Simulation summary

Compound  Symmetry  System  Method  Remark  Result  measured
trigonal ordered MgS0.5Se0.25Te0.25(11-20) surface  P3m1  10.5 Å thick film  DFT (PBEsol)  -  surface energy per unit area 0.41 J/m2  -
Pb4TeSSe2  P4mm  (110) surface, 6.1 Å film  DFT (PBEsol)  -  average distance from each atom to its closest neighbor 2.789 Å; distance between the top and bottom atomic planes of the slab 3.630 Å; minimum distance between any two atoms 2.644 Å  -
trigonal Zn6SeTe5  P3m1  Sb_Te center (site 4 of 5), 6.67% Sb-doped  DFT (r2SCAN)  doubtful  total spin magnetic moment of the cell 0.486 Bohr magnetons; maximum spin magnetic moment on a single atom 0.080 Bohr magnetons  -
cubic Sn3N4  I-43d  -  MACE-MPA-0 (machine-learned potential)  -  VRH shear modulus G 39.65 GPa; E_VRH 106.3 GPa; elastic stiffness coefficient c11 136.1 GPa; elastic stiffness coefficient c12 98.96 GPa; elastic stiffness coefficient c44 65.48 GPa; ν_H 0.341  Sn3N4 (γ, spinel, Fd-3m): shear modulus = 64 GPa (nanoindentation)